First-principles data

With r2SCAN, we obtain for WFe2 in P63/mmc a formation enthalpy of 0.1 eV/atom.

Calculations on U2SiN4 in I4/mmm with r2SCAN yield a formation enthalpy of -1.3 eV/atom.

With PBE, we obtain for Li2B2Se5 in Cmcm a formation enthalpy of -0.5 eV/atom.

Calculations on tetragonal CuTiCl2F4 in #119 with r2SCAN+U yield a formation enthalpy of -2.4 eV/atom.

With r2SCAN+rVV10, we obtain for orthorhombic CsCr2F7 in #63 a formation enthalpy of -3.1 eV/atom.

With r2SCAN+rVV10, we obtain for CsKV2Cl6 in P-6m2 a formation enthalpy of -2.0 eV/atom.

Calculations on monoclinic Zn2Ni7O10 in #12 with r2SCAN+U yield a formation enthalpy of -1.2 eV/atom.

With PBE, we obtain for PdPtSi in I-4m2 a formation enthalpy of -0.7 eV/atom.

Calculations on orthorhombic Na5CrBr8 in #65 with r2SCAN+rVV10 yield a formation enthalpy of -1.6 eV/atom.

Calculations on monoclinic Na3InV2O8 in #12 with r2SCAN yield a formation enthalpy of -2.4 eV/atom.

Calculations on PbF2 in P-62m with r2SCAN yield a formation enthalpy of -2.5 eV/atom. In the lab, PbF2 (phase not stated) shows a formation enthalpy of -2.34 eV/atom (298 K).

With r2SCAN, we obtain for cubic GdRh2Zn in #225 a formation enthalpy of -0.6 eV/atom.

Calculations on tetragonal YHgSn2 in #123 with r2SCAN yield a formation enthalpy of -0.4 eV/atom.

Calculations on rhombohedral GaAl2CrO6 in #146 with r2SCAN+U yield a formation enthalpy of -2.8 eV/atom.

Calculations on rhombohedral Zn2Co3FeO8 in #166 with r2SCAN+U yield a formation enthalpy of -1.5 eV/atom.

With r2SCAN, we obtain for tetragonal LiSrTeF in #129 a formation enthalpy of -2.6 eV/atom.